With rev-vdW-DF2, we obtain for In_Se point defect in suspended monolayer 2H-MoSe$_{2}$ (remark: such values missed their lab check) a (0/+1) thermodynamic transition level above the valence band edge of 0.41 eV, a (0/+1) thermodynamic transition level below the conduction band edge of 1.09 eV, a Fermi-level position of the +1/0 charge-state transition, with the vacuum level as zero of -5.13 eV, a (−1/0) thermodynamic transition level above the valence band edge of 1.28 eV, a (−1/0) thermodynamic transition level below the conduction band edge of 0.21 eV and a Fermi-level position of the 0/-1 charge-state transition, with the vacuum level as zero of -4.25 eV. With r2SCAN with HSE06 band edges, we obtain for substitutional boron on the tantalum site in B-Ta$_{2}$O$_{5}$ (remark: a charge may not be stable; the host's gap is unsure; the carriers probably lie mostly on the host's atoms) a (+2/+3) thermodynamic transition level above the valence band edge of 1.12 eV, a (+2/+3) thermodynamic transition level below the conduction band edge of 3.62 eV, a (+1/+2) thermodynamic transition level above the valence band edge of 1.15 eV and a (+1/+2) thermodynamic transition level below the conduction band edge of 3.59 eV. With r2SCAN+rVV10, we obtain for a single sulfur atom adsorbed on a suspended GaS monolayer (remark: the same atoms are lower as another defect; such values missed their lab check) a (−2/−1) thermodynamic transition level above the valence band edge of 3.40 eV, a (−2/−1) thermodynamic transition level below the conduction band edge of -0.59 eV and a Fermi-level position of the -1/-2 charge-state transition, with the vacuum level as zero of -3.10 eV. Calculations on W on Pb's site in Pb2ZrTiO6 (R3m) (on the 3a site with 9 O neighbours at a mean 2.77 Å) with hybrid DFT (HSE06) (remark: spin-orbit coupling matters here, and is left out; less sure for a partly filled d or f shell; the host's gap is unsure) yield a (−3/0) thermodynamic transition level above the valence band edge of 3.16 eV, a (−3/0) thermodynamic transition level below the conduction band edge of 0.77 eV, a (−4/−3) thermodynamic transition level above the valence band edge of 3.61 eV and a (−4/−3) thermodynamic transition level below the conduction band edge of 0.31 eV. With dielectric-dependent range-separated hybrid r2SCAN, we obtain for S on Se's site in free-standing monolayer InSe (remark: the defect holds the carrier little better than the perfect sheet does; such values missed their lab check) a (+1/+2) thermodynamic transition level above the valence band edge of -0.33 eV, a (+1/+2) thermodynamic transition level below the conduction band edge of 3.51 eV, a Fermi-level position of the +2/+1 charge-state transition, with the vacuum level as zero of -7.28 eV, a (0/+1) thermodynamic transition level above the valence band edge of 0.20 eV, a (0/+1) thermodynamic transition level below the conduction band edge of 2.98 eV and a Fermi-level position of the +1/0 charge-state transition, with the vacuum level as zero of -6.74 eV. Calculations on an added copper atom in borosilicate glass with B:Si = 4:15 (mean over cells' lowest sites) with PBEsol on r2SCAN geometries (remark: not checked against measurements; the glass is a bond-switching model) yield a (−1/+1) thermodynamic transition level above the valence band edge of 4.05 eV. Calculations on Na on Zn's site in ZnInGaO4 (R3m) with DD-RSH-CAM (remark: a lower state may be missing; the host's gap may be too wide; this method missed its lab check) yield a (−1/0) thermodynamic transition level above the valence band edge of 1.97 eV and a (−1/0) thermodynamic transition level below the conduction band edge of 2.50 eV. Calculations on substitutional ruthenium on the gallium site in GaSb with hybrid DFT (HSE06) (remark: an unsure finite-size correction; spin-orbit coupling matters here, and is left out; less sure for a partly filled d or f shell; not converged with the cell's size) yield a (−1/0) thermodynamic transition level above the valence band edge of 0.76 eV and a (−1/0) thermodynamic transition level below the conduction band edge of 0.12 eV. With hybrid DFT (HSE06), we obtain for Mo-site Ti paired with a neighbouring S vacancy in free-standing ML 2H-MoS$_{2}$ (remark: such values missed their lab check) a (0/+1) thermodynamic transition level above the valence band edge of -0.02 eV, a (0/+1) thermodynamic transition level below the conduction band edge of 2.24 eV, a Fermi-level position of the +1/0 charge-state transition, with the vacuum level as zero of -6.39 eV, a (−1/0) thermodynamic transition level above the valence band edge of 1.01 eV, a (−1/0) thermodynamic transition level below the conduction band edge of 1.21 eV and a Fermi-level position of the 0/-1 charge-state transition, with the vacuum level as zero of -5.37 eV. Calculations on a single Fe atom adsorbed on suspended single-layer black phosphorus with hybrid DFT (HSE06) (remark: depends on the cell's size; the same atoms are lower as another defect; such values missed their lab check) yield a (−1/0) thermodynamic transition level above the valence band edge of 1.77 eV, a (−1/0) thermodynamic transition level below the conduction band edge of -0.17 eV and a Fermi-level position of the 0/-1 charge-state transition, with the vacuum level as zero of -3.69 eV. Calculations on substitutional arsenic on the oxygen site in ZrSiO$_{4}$ (I4$_{1}$/amd, no. 141) with DD-RSH-CAM (remark: this method missed its lab check) yield a (+1/+3) thermodynamic transition level above the valence band edge of 3.83 eV, a (+1/+3) thermodynamic transition level below the conduction band edge of 4.15 eV, a (0/+1) thermodynamic transition level above the valence band edge of 4.29 eV, a (0/+1) thermodynamic transition level below the conduction band edge of 3.69 eV, a (−1/0) thermodynamic transition level above the valence band edge of 5.21 eV and a (−1/0) thermodynamic transition level below the conduction band edge of 2.77 eV. With rev-vdW-DF2, we obtain for Au adsorbed on free-standing monolayer 1T-ZrSe$_{2}$ (remark: such values missed their lab check) a (0/+1) thermodynamic transition level above the valence band edge of 0.31 eV, a (0/+1) thermodynamic transition level below the conduction band edge of 0.14 eV, a Fermi-level position of the +1/0 charge-state transition, with the vacuum level as zero of -5.45 eV, a (−1/0) thermodynamic transition level above the valence band edge of 0.51 eV, a (−1/0) thermodynamic transition level below the conduction band edge of -0.05 eV and a Fermi-level position of the 0/-1 charge-state transition, with the vacuum level as zero of -5.25 eV. With r2SCAN+rVV10 with spin–orbit coupling, we obtain for S interstitial impurity inside a free-standing trigonal-prismatic (2H) WS$_{2}$ monolayer (remark: the same atoms are lower as another defect; such values missed their lab check) a (+1/+2) thermodynamic transition level above the valence band edge of -0.69 eV, a (+1/+2) thermodynamic transition level below the conduction band edge of 2.40 eV, a Fermi-level position of the +2/+1 charge-state transition, with the vacuum level as zero of -6.41 eV, a (0/+1) thermodynamic transition level above the valence band edge of 0.14 eV, a (0/+1) thermodynamic transition level below the conduction band edge of 1.57 eV and a Fermi-level position of the +1/0 charge-state transition, with the vacuum level as zero of -5.58 eV. With dielectric-dependent range-separated hybrid r2SCAN, we obtain for substitutional Te on the Se site in freestanding 1T-SnSe$_{2}$ monolayer (remark: one charge is never the lowest in HSE06 (negative U); such values missed their lab check) a (+1/+2) thermodynamic transition level above the valence band edge of 0.54 eV, a (+1/+2) thermodynamic transition level below the conduction band edge of 1.82 eV and a Fermi-level position of the +2/+1 charge-state transition, with the vacuum level as zero of -6.50 eV. Calculations on substitutional lanthanum on the aluminum site in alpha-Al$_{2}$O$_{3}$ with hybrid DFT (HSE06) (remark: less sure for a partly filled d or f shell; a charge may not be stable; the host's gap may be too narrow) yield a (+1/+2) thermodynamic transition level above the valence band edge of 0.49 eV, a (+1/+2) thermodynamic transition level below the conduction band edge of 7.62 eV, a (0/+1) thermodynamic transition level above the valence band edge of 0.71 eV and a (0/+1) thermodynamic transition level below the conduction band edge of 7.40 eV. Calculations on substitutional Au on the Pt site in freestanding 1T-PtSe$_{2}$ monolayer with r2SCAN+rVV10 with spin–orbit coupling (remark: such values missed their lab check) yield a (0/+1) thermodynamic transition level above the valence band edge of 0.20 eV, a (0/+1) thermodynamic transition level below the conduction band edge of 1.19 eV, a Fermi-level position of the +1/0 charge-state transition, with the vacuum level as zero of -5.55 eV, a (−1/0) thermodynamic transition level above the valence band edge of 1.08 eV, a (−1/0) thermodynamic transition level below the conduction band edge of 0.31 eV and a Fermi-level position of the 0/-1 charge-state transition, with the vacuum level as zero of -4.67 eV. With rev-vdW-DF2, we obtain for F adsorbed on free-standing monolayer 1T-SnS$_{2}$ (remark: the same atoms are lower as another defect; such values missed their lab check) a (−1/+1) thermodynamic transition level above the valence band edge of 0.88 eV, a (−1/+1) thermodynamic transition level below the conduction band edge of 0.61 eV and a Fermi-level position of the +1/-1 charge-state transition, with the vacuum level as zero of -6.07 eV. With dielectric-dependent range-separated hybrid r2SCAN, we obtain for substitutional Re at the W site in a freestanding 2H-WSe$_{2}$ monolayer under a compressive biaxial strain of 2% (remark: such values missed their lab check) a (0/+1) thermodynamic transition level above the valence band edge of 1.55 eV, a (0/+1) thermodynamic transition level below the conduction band edge of 1.12 eV, a Fermi-level position of the +1/0 charge-state transition, with the vacuum level as zero of -4.15 eV, a (−1/0) thermodynamic transition level above the valence band edge of 2.27 eV, a (−1/0) thermodynamic transition level below the conduction band edge of 0.40 eV and a Fermi-level position of the 0/-1 charge-state transition, with the vacuum level as zero of -3.43 eV. Calculations on substitutional ruthenium on the gallium site in GaP with hybrid DFT (HSE06) (remark: less sure for a partly filled d or f shell) yield a (0/+1) thermodynamic transition level above the valence band edge of 0.74 eV, a (0/+1) thermodynamic transition level below the conduction band edge of 1.52 eV, a (−1/0) thermodynamic transition level above the valence band edge of 1.36 eV and a (−1/0) thermodynamic transition level below the conduction band edge of 0.90 eV. Measurements on Si (Fd-3m) find a defect level above the valence band of 0.3 eV (for Pd, donor, substitutional). Calculations on substitutional palladium in Si (in its lowest form at each charge) with DD-r2SCAN (remark: the spin is unsure) yield a (0/+1) thermodynamic transition level above the valence band edge of 0.35 eV, a pressure coefficient of the energy separation from the VBM up to the (+1/0) level of -6 meV/GPa and a d[E$_{C}$ − ε(+1/0)]/dP of -11 meV/GPa. Calculations on substitutional chlorine on the fluorine site in alpha-AlF$_{3}$ with DD-RSH-CAM (remark: the carriers may be the host's own; a charge may not be stable; the host's gap may be too wide) yield a (+2/+4) thermodynamic transition level above the valence band edge of 2.69 eV, a (+2/+4) thermodynamic transition level below the conduction band edge of 12.83 eV, a (+1/+2) thermodynamic transition level above the valence band edge of 4.02 eV and a (+1/+2) thermodynamic transition level below the conduction band edge of 11.50 eV. Calculations on Ir on Ge's site in diamond-cubic Ge (Fd-3m) (net spin 0 μB at charge +1 and 1 μB at charge 0) with DD-r2SCAN yield a (0/+1) thermodynamic transition level above the valence band edge of 0.28 eV and a (0/+1) thermodynamic transition level below the conduction band edge of 0.42 eV. Calculations on substitutional hafnium on the aluminum site in AlN with hybrid DFT (HSE06) (remark: spin-orbit coupling matters here, and is left out; less sure for a partly filled d or f shell; a lower state may be missing; a charge may not be stable; the host's gap may be too narrow; this method missed its lab check) yield a (−1/0) thermodynamic transition level above the valence band edge of 5.56 eV and a (−1/0) thermodynamic transition level below the conduction band edge of 0.04 eV. Calculations on nickel at an interstitial site in cubic SrTiO$_{3}$ with G₀W₀@r2SCAN + r2SCAN relaxation energies (remark: a lower state may be missing; less sure for a partly filled d or f shell; the host's gap is unsure; not converged with the cell's size; not checked against measurements) yield a (+2/+3) thermodynamic transition level above the valence band edge of 0.56 eV. Calculations on substitutional chromium on the boron site in c-BP with r2SCAN with HSE06 band edges (remark: less sure for a partly filled d or f shell; this method missed its lab check) yield a (0/+1) thermodynamic transition level above the valence band edge of 1.03 eV, a (0/+1) thermodynamic transition level below the conduction band edge of 0.93 eV, a (−1/0) thermodynamic transition level above the valence band edge of 1.75 eV and a (−1/0) thermodynamic transition level below the conduction band edge of 0.21 eV. Calculations on interstitial Li in rutile TiO2 (P42/mnm) with DD-RSH-CAM (remark: a lower state may be missing; this method missed its lab check) yield a (0/+1) thermodynamic transition level above the valence band edge of 3.45 eV and a (0/+1) thermodynamic transition level below the conduction band edge of 0.64 eV. Calculations on substitutional fluorine on the tellurium site in alpha-GeTe with DD-RSH-CAM (remark: spin-orbit coupling matters here, and is left out; a charge may not be stable; this method missed its lab check) yield a (−1/+1) thermodynamic transition level above the valence band edge of 0.45 eV and a (−1/+1) thermodynamic transition level below the conduction band edge of 0.09 eV. With hybrid DFT (HSE06), we obtain for copper at an interstitial site in B-Nb$_{2}$O$_{5}$ (C2/c, no. 15) (remark: a lower state may be missing; a less sure level; less sure for a partly filled d or f shell; a charge may not be stable; the carriers may be the host's own; the host's gap is unsure; this method missed its lab check) a (+3/+4) thermodynamic transition level above the valence band edge of 0.18 eV and a (+3/+4) thermodynamic transition level below the conduction band edge of 3.99 eV. With G₀W₀@r2SCAN + r2SCAN relaxation energies, we obtain for substitutional ruthenium on the titanium site in tetragonal BaTiO$_{3}$ (P4mm, no. 99) (remark: the perfect host is probably unstable at 0 K; less sure for a partly filled d or f shell; a charge may not be stable; the host's gap is unsure; a doubtful quasiparticle; not converged with the cell's size; not checked against measurements) a (+3/+4) thermodynamic transition level above the valence band edge of 0.36 eV. With hybrid DFT (HSE06), we obtain for substitutional titanium on the aluminum site in AlSb (remark: spin-orbit coupling matters here, and is left out; less sure for a partly filled d or f shell; a charge may not be stable; this method missed its lab check) a (0/+1) thermodynamic transition level above the valence band edge of 0.07 eV and a (0/+1) thermodynamic transition level below the conduction band edge of 1.68 eV. Calculations on substitutional lanthanum on the hafnium site in baddeleyite-type HfO$_{2}$ with hybrid DFT (HSE06) (remark: less sure for a partly filled d or f shell; the host's gap may be too narrow; not checked against measurements) yield a (−1/+1) thermodynamic transition level above the valence band edge of 0.89 eV and a (−1/+1) thermodynamic transition level below the conduction band edge of 4.79 eV. With hybrid DFT (HSE06), we obtain for carbon at an interstitial site in Al$_{7}$BN$_{8}$ (Cm, no. 8) (an ordered alloy) (remark: a lower state may be missing; the host's gap may be too narrow; this method missed its lab check) a (+2/+4) thermodynamic transition level above the valence band edge of 1.29 eV, a (+2/+4) thermodynamic transition level below the conduction band edge of 3.77 eV, a (0/+2) thermodynamic transition level above the valence band edge of 2.56 eV and a (0/+2) thermodynamic transition level below the conduction band edge of 2.50 eV.